DFT results

With rev-vdW-DF2, we obtain for the reaction AlI3* → AlI2* + I* on Al-terminated γ-TiAl(110) precovered with 8.8 CH3 per nm² (1.37 nm² surface supercell) (remark: this method missed its lab check on clean surfaces' barriers; the layer has a lower arrangement that the search missed; the barrier may be too high, as the path starts above the reactants' lowest state; the saddle has no imaginary mode on a rigid slab; the surface itself rearranges; the search may have missed a lower arrangement of the layer; may include a further rebuilding of the surface; the layer is metastable) an energy of the activated complex relative to the reactant in the gas phase of -0.31 eV. Calculations on the reaction HCOOH* → COOH* + H* on Mo(110) precovered with 1.1 PhMe per nm² (1.75 nm² cell) with rev-vdW-DF2 (remark: this method missed its lab check on clean surfaces' barriers; the barrier may be too high, as the path starts above the reactants' lowest state; any barrier to entering the layer is left out) yield an energy of the activated complex relative to the reactant in the gas phase of -1.32 eV.